| Formula | Space group | System | Method | Remark | Common logarithm of the equilibrium F-to-host atom ratio in solid solution at 100 °C | Common logarithm of the equilibrium F-to-host atom ratio in solid solution at 400 °C | Common logarithm of the equilibrium F-to-host atom ratio in solid solution at 800 °C |
|---|---|---|---|---|---|---|---|
| Rh | Fm-3m, #225 | F bound to a monovacancy, vacancies in equilibrium, under 1 bar each of HF and H2, if no compound forms | PBEsol on rescaled r²SCAN geometries | not checked against measurements | -60.6 | -34.7 | -22.6 |